Calculated properties

r2SCAN predicts that Ge on Nb's site in amorphous NbN (mean over sites) (remark: not checked against measurements; a learned potential made the glass; other atoms move most in some hops; some hops don't start from their lowest state; sites were chosen for an easy hop of the host's atom) has a barrier to hop into a neighbouring Nb vacancy of 0.62 eV.